DFT results

Compound; Symmetry; System; Theory; Result
CuBSe₂; P3m1; -; PET-OMAD-S (machine-learned potential); lowest optical phonon at the zone centre (negative if imaginary) 83.89 cm⁻¹
In2Ga2AlN5; C2221; +1% uniaxial strain along [010]; GGA-PBE; mean electron effective mass 0.10 m_e
Cu3Mg2CdP4; P-42m; -; GGA-PBEsol; volume 18 Å³/atom
Sn₂LaNaO₆; Fm-3m; at 7.5 GPa; DFT-LDA; volume 12 Å³/atom